Within DD-RSH-CAM, a Te antisite on the Cd site in Cd4Se3Te (space group Pmm2, #25) (site 1a at 0 0 0) is found to have a (2+/1+) level relative to the valence band maximum of 0.49 eV, a (2+/1+) level's depth below the conduction band minimum of 1.21 eV, a (1+/0) level relative to the valence band maximum of 0.83 eV and a (1+/0) level's depth below the conduction band minimum of 0.87 eV.
A N atom occupying an O lattice site complexed with a Ga atom occupying a Zn lattice site in wurtzite zinc oxide was studied in hybrid DFT (HSE06) (remark: shallow levels aren't counted), where its maximum stable defect charge q equals 1 e and its lowest stable charge state q_min equals 0 e.